Computed values

We ran DFT (PBE) on half-Heusler LiZnAs (space group F-43m) and found that its shear modulus (Hill average) is 40.31 GPa, its Young's modulus (Hill average) is 96.87 GPa, its elastic constant C11 is 101.0 GPa, its elastic constant C12 is 30.63 GPa, its elastic constant C44 is 44.14 GPa and its Poisson's ratio (Hill average) is 0.202. We ran DFT (PBEsol) on a Nb substitutional on Zr (Nb_Zr) in ZrSe2 (space group P21/c) (doped with 25% niobium) (remark: doubtful: the moment doesn't fit the electron count, so bands are partly filled on this k-mesh) and found that its net spin moment of the cell is 0.812 μB and its largest spin moment on one atom is 0.413 μB. When the (010) surface of CoPtNi (space group Imm2) (5.4 Å film) is calculated with vdW-DF-cx, the density of states within about 0.2 eV of the Fermi level is 1.431 states/eV per atom, the spin polarisation near the Fermi level is -66.68 % and the largest spin moment on one atom is 1.934 μB. We ran HSE06 hybrid DFT on a Bi substitutional on Ge (Bi_Ge) (site 1 of 3) in ordered Ge0.75Si0.25O2 (space group Pmmm) (1 in every 9 substituted) (remark: doubtful) and found that its net spin moment of the cell is 0.000 μB and its largest spin moment on one atom is 0.000 μB.